Calculated properties

crystal, case, theory, remark, "(d_1,2 − d_bulk)/d_bulk for cation planes numbered from the surface (mean over both sides of the slab) [%]", "(d_2,3 − d_bulk)/d_bulk for cation planes numbered from the surface (mean over both sides of the slab) [%]", "(d_3,4 − d_bulk)/d_bulk for cation planes numbered from the surface (mean over both sides of the slab) [%]"
unsupported 6-cation-layer HfO2 (010) slab cleaved from the antipolar Pbca phase, "indexed with a = 10.0 Å, b = 5.2 Å, c = 5.0 Å, 2 × (O → NH) per 50 Å² on each surface", r2SCAN+rVV10, not checked against measurements, -6.4, 0.6, 0.2